BaCa(CO3)2 in P321 by r²SCAN → hole eff. mass (ab plane) 2.1 mₑ
Ba2OSe in Cmc21 by r²SCAN+rVV10 → hole effective mass along the a axis 1.6 mₑ, b-axis hole mass m_h,b 2.5 mₑ, hole mass parallel to the c-axis 2.7 mₑ